Simulation summary

- Si-site As substitution at the coincidence interface joining tetragonal MoSi₂(110) to N-terminated wurtzite AlN(0001̄), one solute per 0.71 nm² of interface, lattice-matched at 4:9 surface cells with a 0.1° twist, mismatch strain of -2.8% and -3.1% taken up by AlN: r2SCAN (remark: not checked against measurements; an idealized interface, with no sites tried inside the AlN; the conductor would break within itself first; the fracture surfaces are metastable) free-surface segregation energy (substitutional, bulk MoSi₂ reference, solute on the MoSi₂ fracture face, negative = binding) -1.83 eV